SnCuY₃S₇ (P6₃) by HSE06 => ΔE_f -1.63 eV atom⁻¹
AuNb (Cmme) by PBEsol => polycrystalline shear wave velocity 1.604 km/s, Debye temperature (elastic) 209.9 K